First-principles data

r²SCAN gives beryllium interstitial in amorphous Ta$_{50}$Si$_{20}$N$_{30}$ (seeded in the largest open-volume sites and relaxed, site-averaged) (remark: a learned potential made the glass) an on-site magnetic moment of beryllium in its relaxed configuration of 0 μB and a distance from Be to its nearest neighbor at rest of 1.79 Å.